- rhombohedral PtNiTe2 (space group R3m), +2.25% (0001) biaxial strain: LDA electronic density of states near the Fermi level (within about 0.2 eV) 0.546 states/eV per atom, average band velocity magnitude at EF 6.698 10⁵ m/s, strain energy 10.28 meV/atom, average in-plane stress (σxx + σyy)/2 (tensile > 0) 3.594 GPa
- orthorhombic Sn5Ge2Si5 (space group Pmm2): GFN1-xTB (tight binding) (remark: without LO-TO splitting) highest-frequency Γ mode without LO–TO splitting 463 cm⁻¹
- 1T-PtSe2 (space group P-3m1): LDA electronic density of states near the Fermi level (within about 0.2 eV) 0.247 states/eV per atom, average band velocity magnitude at EF 4.755 10⁵ m/s
- monoclinic AlBNP (space group Cm), under uniaxial strain of +1% in the [001] direction, other dimensions fixed: revPBE electronic density of states near the Fermi level (within about 0.2 eV) 0.132 states/eV per atom, strain energy 0.998 meV/atom, applied uniaxial stress (σ > 0 for tension) 2.594 GPa
- tetragonal Ca2ScMnBi4 (space group P-4m2): RPBE average volume per atom 30.6 Å³/atom
- Sc2Ga3AlN6 (space group P2/m): SevenNet-l3i5 (machine-learned potential) shear modulus (VRH average) 95.46 GPa, modulus of elasticity (Hill average) 249.6 GPa, Poisson's ratio (Hill) 0.307, polycrystalline longitudinal sound velocity 7.868 km s⁻¹, transverse elastic wave velocity in the polycrystal 4.151 km s⁻¹, elastic Debye temperature θD 636.2 K
- tetragonal TiPd2Zn (space group P4/mmm), +3% biaxial strain parallel to (001), zero out-of-plane strain: RPBE electronic density of states near the Fermi level (within about 0.2 eV) 0.976 states/eV per atom, average band velocity magnitude at EF 2.698 10⁵ m/s, strain energy 23.70 meV/atom, average in-plane stress (σxx + σyy)/2 (tensile > 0) 7.493 GPa
- tetragonal RuNiCo2 (space group P4/mmm): PET-OMat-S (machine-learned potential) elastic stiffness coefficient c44 140.8 GPa, Poisson's ratio (Hill) 0.260, polycrystalline longitudinal sound velocity 5.583 km s⁻¹, transverse elastic wave velocity in the polycrystal 3.181 km s⁻¹, elastic Debye temperature θD 463.4 K